According to r2SCAN, monoclinic Ce3YRh4P4 (C2) has an electronic DOS in a window of about ±0.4 eV centered on the Fermi energy of 1.684 states/eV per atom and a ΔE_mix vs. I41md YRhP and I41md CeRhP of 2.048 meV/atom.
At the mBEEF level, tetragonal ScFe2Al4 (I4/mmm) shows an electronic DOS in a window of about ±0.4 eV centered on the Fermi energy of 0.513 states/eV per atom, a spin polarisation in the vicinity of the Fermi level of -11.06 % and a largest atomic spin magnetic moment of 2.073 μB.
According to LDA, a V_{Si} (q = 0) center (site 1 of 3) in triclinic MoSiC2 (P1) (simulation box of 24 atoms) has an electronic DOS in a window of about ±0.4 eV centered on the Fermi energy of 0.451 states/eV per atom.
According to rVV10, monoclinic CuMnBr6 (C2/m) (remark: doubtful: the cells may differ in a second way, such as a distortion that only some of them made, so their differences needn't come from the stated change) has an electronic DOS in a window of about ±0.4 eV centered on the Fermi energy of 0.569 states/eV per atom and a spin polarisation in the vicinity of the Fermi level of 32.74 %.
At the r2SCAN level, Rh2ZnGe (P4/mmm) shows an electronic DOS in a window of about ±0.4 eV centered on the Fermi energy of 0.391 states/eV per atom.
At the HISS level, Mg8MnNi15 (R-3m) shows an electronic DOS in a window of about ±0.4 eV centered on the Fermi energy of 0.234 states/eV per atom and a largest atomic spin magnetic moment of 3.902 μB.
According to LDA, MnCoSb (Fm-3m) has an electronic DOS in a window of about ±0.4 eV centered on the Fermi energy of 0.581 states/eV per atom, a spin polarisation in the vicinity of the Fermi level of -6.68 % and a largest atomic spin magnetic moment of 3.378 μB.
At the r2SCAN level, Ca2PtGe2 (C2/m) shows an electronic DOS in a window of about ±0.4 eV centered on the Fermi energy of 0.388 states/eV per atom.
According to rVV10, tetragonal HfTe (P4/nmm) has an electronic DOS in a window of about ±0.4 eV centered on the Fermi energy of 0.709 states/eV per atom, a modulus of rigidity (Hill average) of 31.03 GPa, a modulus of elasticity (Hill average) of 77.43 GPa, a c11 of 135.8 GPa, a c12 of 81.66 GPa and a c13 of 23.22 GPa.
At the r2SCAN level, tetragonal TiAu2Cu (P4/mmm) shows an electronic DOS in a window of about ±0.4 eV centered on the Fermi energy of 0.509 states/eV per atom, a spin polarisation in the vicinity of the Fermi level of 25.85 % and a largest atomic spin magnetic moment of 0.749 μB.
According to PBEsol, a neutral Zr vacancy (site 2 of 2) in ScZr4Se8 (R-3m) (26-atom cell) has an electronic DOS in a window of about ±0.4 eV centered on the Fermi energy of 0.385 states/eV per atom.
At the r2SCAN+SOC level, a V_{Zr} (q = 0) center (12-fold site) in trigonal Zr6PdTe2 (P31m) (simulation box of 27 atoms) shows an electronic DOS in a window of about ±0.4 eV centered on the Fermi energy of 0.722 states/eV per atom.
At the HSE06 level, a F_{N} center (site 1 of 2) in γ-Nb4N3 (on 1 of 15 sublattice sites) shows an electronic DOS in a window of about ±0.4 eV centered on the Fermi energy of 0.296 states/eV per atom.
At the HSE06 level, a Ta_{Mn} (q = 0) center in cubic Ta3Mn (Pm-3n) (simulation box of 32 atoms) shows an electronic DOS in a window of about ±0.4 eV centered on the Fermi energy of 0.770 states/eV per atom.
According to r2SCAN, Al substituting for Ga (site 1 of 3) in Y2Cu3InGa4 (C222) (1 in 12) has an electronic DOS in a window of about ±0.4 eV centered on the Fermi energy of 0.336 states/eV per atom.
At the PBEsol level, a Ga_{Sn} center in hexagonal Zr5ZnSn3 (P63/mcm) (on 1 of 12 sublattice sites) shows an electronic DOS in a window of about ±0.4 eV centered on the Fermi energy of 0.737 states/eV per atom.
According to PBEsol, a V_{Co} (q = 0) center in tetragonal Ba2LaCo2TaO8 (P4/mmm) (simulation box of 28 atoms) has an electronic DOS in a window of about ±0.4 eV centered on the Fermi energy of 0.358 states/eV per atom, a spin polarisation in the vicinity of the Fermi level of -83.40 %, a net magnetic moment of the simulation cell (spin only) of 7.299 μB and a largest atomic spin magnetic moment of 2.263 μB.
At the r2SCAN level, rhombohedral Sc8CN3 (R-3m) shows an electronic DOS in a window of about ±0.4 eV centered on the Fermi energy of 0.595 states/eV per atom.
According to optB88-vdW, cubic TiV2 (Fd-3m) has an electronic DOS in a window of about ±0.4 eV centered on the Fermi energy of 2.211 states/eV per atom.
According to HSE06, monoclinic Ti2Mo4Si5 (C2/c) has an electronic DOS in a window of about ±0.4 eV centered on the Fermi energy of 0.418 states/eV per atom.
At the BEEF-vdW level, a Sn_{Al} center in rhombohedral Mo3Co3Al2 (R32) (on 1 of 8 sublattice sites) shows an electronic DOS in a window of about ±0.4 eV centered on the Fermi energy of 0.938 states/eV per atom.
At the vdW-DF-cx level, a Zr_{Ti} center in Cu3Au-type TiPt3 (dopant: Zr, 25%) shows an electronic DOS in a window of about ±0.4 eV centered on the Fermi energy of 0.594 states/eV per atom.
According to optB88-vdW, orthorhombic ScCoSn4 (Fmmm) has an electronic DOS in a window of about ±0.4 eV centered on the Fermi energy of 0.554 states/eV per atom.
At the PBEsol level, a V_{Ba} (q = 0) center in cubic Ba2ScTiO6 (Fm-3m) (simulation box of 30 atoms) shows an electronic DOS in a window of about ±0.4 eV centered on the Fermi energy of 0.646 states/eV per atom, a spin polarisation in the vicinity of the Fermi level of -52.59 %, a net magnetic moment of the simulation cell (spin only) of 4.965 μB and a largest atomic spin magnetic moment of 0.317 μB.
According to PBEsol, a neutral Au vacancy in AuCu5 (Cmmm) (36-atom cell) has an electronic DOS in a window of about ±0.4 eV centered on the Fermi energy of 0.308 states/eV per atom.
According to PBEsol, Pd substituting for Co in CoPt6In (Pmmm) (1 in 4) has an electronic DOS in a window of about ±0.4 eV centered on the Fermi energy of 1.029 states/eV per atom, a spin polarisation in the vicinity of the Fermi level of -6.12 %, a net magnetic moment of the simulation cell (spin only) of 2.705 μB and a largest atomic spin magnetic moment of 2.163 μB.
According to PBEsol, monoclinic Pd7InSb2As2 (C2/m) has an electronic DOS in a window of about ±0.4 eV centered on the Fermi energy of 0.344 states/eV per atom.
At the PBEsol level, Ag2SnGeSi2P6 (P1) shows an electronic DOS in a window of about ±0.4 eV centered on the Fermi energy of 0.135 states/eV per atom, a modulus of rigidity (Hill average) of 33.37 GPa, a modulus of elasticity (Hill average) of 88.14 GPa, a highest Gamma-point phonon wavenumber of the calculated cell of 495.1 1/cm, a ΔE_mix vs. Cm AgGeSiP3 and Cm AgSnSiP3 of 3.466 meV/atom and a νH of 0.321.
According to r2SCAN, a N_{i} (q = 0) center in cubic Rh2CuGe (Fm-3m) (simulation box of 32 atoms) has an electronic DOS in a window of about ±0.4 eV centered on the Fermi energy of 0.386 states/eV per atom.
At the HSE06 level, tetragonal CoInSn (P4/mbm) shows an electronic DOS in a window of about ±0.4 eV centered on the Fermi energy of 0.409 states/eV per atom.
According to r2SCAN, tetragonal SrMgGaGe2 (I-4m2) has an electronic DOS in a window of about ±0.4 eV centered on the Fermi energy of 0.315 states/eV per atom.
At the HSE06 level, hexagonal Ta8RuAlC6 (P-6m2) shows an electronic DOS in a window of about ±0.4 eV centered on the Fermi energy of 0.300 states/eV per atom.